Simulation summary

[DFT (r2SCAN)] amorphous Ga-Zn-O with Ga:Zn = 2:1, Ga atom (bonded to 4 O at 1.84 to 1.89 Å) (the higher in coupling of 2 such), defect-free, melt-quenched sample 5 (remark: such values missed their lab check; a learned potential made the glass): quadrupole interaction constant C_Q of the ⁷¹Ga nucleus = -12.5 MHz, asymmetry parameter of the nuclear quadrupole interaction = 0.25
[DFT (r2SCAN)] amorphous oxide with a metal composition of In:Ga:Zn = 1:4:1, Ga atom (bonded to 4 O; 3.84 Å from the defect) at interstitial H (charge -1; as H on metal; nearest metals Ga at 1.8 Å, In at 1.9 Å, Ga at 2.8 Å, Ga at 3.0 Å and Zn at 3.2 Å) (remark: such values missed their lab check; a learned potential made the glass; usually not the lowest form at this charge): quadrupole interaction constant C_Q of the ⁷¹Ga nucleus = -11.4 MHz, asymmetry parameter of the nuclear quadrupole interaction = 0.56
[LAK on r2SCAN geometries] amorphous In-Ga-Zn oxide (In:Ga:Zn = 2:3:1), Ga atom (bonded to 4 O; 2.98 Å from the defect) at an O vacancy holding one H (charge +1; as H on metal; the missing O was bonded to 1 In, 2 Ga and 1 Zn; nearest metals Ga at 2.0 Å, Zn at 2.1 Å, In at 2.3 Å, Ga at 2.4 Å and Ga at 3.4 Å) (remark: such values missed their lab check; a learned potential made the glass; includes a lasting rearrangement of the glass): quadrupole interaction constant C_Q of the ⁷¹Ga nucleus = -12.0 MHz
[LAK on r2SCAN geometries] amorphous In-Ga-O with In:Ga = 1:5, Ga atom (bonded to 4 O; to 5 O without the defect; 2.36 Å from the defect) at an O vacancy (charge +2; the missing O was bonded to 1 In and 2 Ga; nearest metals Ga at 2.4 Å, Ga at 2.6 Å, In at 2.6 Å, In at 3.0 Å and Ga at 3.1 Å) (remark: such values missed their lab check; a learned potential made the glass; includes a lasting rearrangement of the glass): quadrupole interaction constant C_Q of the ⁷¹Ga nucleus = -12.1 MHz
[HSE06 on r2SCAN geometries] glassy Ga₂O₃, Ga atom (bonded to 4 O; 2.38 Å from the defect) at an O vacancy holding two H (charge +2; as one H on metal and a hydroxyl; the missing O was bonded to 3 Ga; nearest metals Ga at 1.9 Å, Ga at 2.3 Å, Ga at 2.5 Å, Ga at 2.7 Å and Ga at 2.9 Å) (remark: such values missed their lab check; a learned potential made the glass): quadrupole interaction constant C_Q of the ⁷¹Ga nucleus = 27.7 MHz
[HSE06 on r2SCAN geometries] amorphous Ga-Zn oxide (Ga:Zn = 1:5), Ga atom (bonded to 5 O at 1.87 to 2.30 Å), defect-free, quenched sample 7 (remark: such values missed their lab check; a learned potential made the glass; the sign means little, as η is near 1): quadrupole interaction constant C_Q of the ⁷¹Ga nucleus = -15.4 MHz
[HSE06 on r2SCAN geometries] amorphous Ga-Zn-O with Ga:Zn = 1:1, Ga atom (bonded to 4 O at 1.81 to 1.89 Å) (the higher in coupling of 2 such), defect-free, melt-quenched sample 5 (remark: such values missed their lab check; a learned potential made the glass): quadrupole interaction constant C_Q of the ⁷¹Ga nucleus = 11.6 MHz
[HSE06 on r2SCAN geometries] amorphous Ga-Zn-O with Ga:Zn = 1:2, Ga atom (bonded to 4 O at 1.81 to 1.87 Å) (the lower in coupling of 2 such), defect-free, melt-quenched sample 5 (remark: such values missed their lab check; a learned potential made the glass): quadrupole interaction constant C_Q of the ⁷¹Ga nucleus = -11.9 MHz
[DFT (r2SCAN)] amorphous oxide with a metal composition of In:Ga:Zn = 1:2:1, Ga atom (bonded to 6 O; 3.99 Å from the defect) at an O vacancy with one H 2.3 Å away (charge -1; as H on metal; the missing O was bonded to 1 In, 2 Ga and 1 Zn; the metals nearest to the vacant site are Ga at 1.6 Å, In at 1.7 Å, Ga at 2.5 Å, Zn at 2.6 Å and In at 3.7 Å) (remark: such values missed their lab check; a learned potential made the glass; metals trap two of the electrons, and in HSE06 such forms are almost never as stable as charge +1): quadrupole interaction constant C_Q of the ⁷¹Ga nucleus = 20.0 MHz, asymmetry parameter of the nuclear quadrupole interaction = 0.42
[HSE06 on r2SCAN geometries] amorphous oxide with a metal composition of In:Ga:Zn = 1:3:6, Ga atom (bonded to 4 O; 3.45 Å from the defect) at interstitial H (charge +1; as a hydroxyl; nearest metals Zn at 2.3 Å, Zn at 2.4 Å, Zn at 2.8 Å, Zn at 2.9 Å and In at 2.9 Å) (remark: such values missed their lab check; a learned potential made the glass; the sign means little, as η is near 1): quadrupole interaction constant C_Q of the ⁷¹Ga nucleus = 20.3 MHz
[HSE06 on r2SCAN geometries] amorphous In-Ga-Zn oxide (In:Ga:Zn = 3:2:1), Ga atom (bonded to 4 O; 3.58 Å from the defect) at an O vacancy (charge +2; the missing O was bonded to 2 In, 1 Ga and 1 Zn; nearest metals In at 2.3 Å, In at 2.3 Å, Ga at 2.3 Å, Zn at 2.4 Å and Ga at 3.6 Å) (remark: such values missed their lab check; a learned potential made the glass; includes a lasting rearrangement of the glass): quadrupole interaction constant C_Q of the ⁷¹Ga nucleus = 26.3 MHz
[HSE06 on r2SCAN geometries] amorphous In-Ga-O with In:Ga = 2:1, Ga atom (bonded to 4 O; 3.96 Å from the defect) at an O vacancy (charge 0; the missing O was bonded to 4 In; nearest metals In at 1.8 Å, In at 1.9 Å, In at 2.4 Å, In at 2.5 Å and Ga at 3.5 Å) (remark: such values missed their lab check; a learned potential made the glass): quadrupole interaction constant C_Q of the ⁷¹Ga nucleus = -25.3 MHz
[LAK on r2SCAN geometries] amorphous Ga-Zn-O with Ga:Zn = 5:1, Ga atom (bonded to 4 O; 3.94 Å from the defect) at interstitial H (charge -1; as H on metal; nearest metals Zn at 1.7 Å, Ga at 1.7 Å, Zn at 2.5 Å, Ga at 2.9 Å and Ga at 3.1 Å) (remark: such values missed their lab check; a learned potential made the glass; usually not the lowest form at this charge): quadrupole interaction constant C_Q of the ⁷¹Ga nucleus = -17.1 MHz
[HSE06 on r2SCAN geometries] amorphous In-Ga-O with In:Ga = 1:1, Ga atom (bonded to 4 O; to 5 O without the defect; 2.83 Å from the defect) at an O vacancy holding one H (charge +1; as H on metal; the missing O was bonded to 1 In and 2 Ga; nearest metals Ga at 1.6 Å, In at 2.2 Å, Ga at 2.8 Å, In at 3.4 Å and Ga at 3.6 Å) (remark: such values missed their lab check; a learned potential made the glass; includes a lasting rearrangement of the glass): quadrupole interaction constant C_Q of the ⁷¹Ga nucleus = 11.6 MHz
[HSE06 on r2SCAN geometries] amorphous InGaZnO4 (cooled at 3 K/ps), Ga atom (bonded to 4 O; 3.86 Å from the defect) at an O vacancy with one H 3.7 Å away (charge -1; as H on metal; the missing O was bonded to 1 In, 1 Ga and 2 Zn; the metals nearest to the vacant site are Ga at 1.2 Å, Ga at 1.7 Å, Ga at 2.8 Å, Zn at 3.0 Å and In at 3.3 Å) (remark: such values missed their lab check; a learned potential made the glass; it may ionize in a larger cell; metals trap two of the electrons, and in HSE06 such forms are almost never as stable as charge +1; the sign means little, as η is near 1): quadrupole interaction constant C_Q of the ⁷¹Ga nucleus = -11.2 MHz
[HSE06 on r2SCAN geometries] amorphous oxide with a metal composition of In:Ga:Zn = 4:1:1, Ga atom (bonded to 5 O; 3.59 Å from the defect) at an O vacancy with one H 3.6 Å away (charge -1; as H on metal; the missing O was bonded to 2 In, 1 Ga and 1 Zn; the metals nearest to the vacant site are Zn at 1.8 Å, In at 1.8 Å, Zn at 2.5 Å, In at 2.7 Å and In at 3.5 Å) (remark: such values missed their lab check; a learned potential made the glass; it may ionize in a larger cell; metals trap two of the electrons, and in HSE06 such forms are almost never as stable as charge +1): quadrupole interaction constant C_Q of the ⁷¹Ga nucleus = 16.1 MHz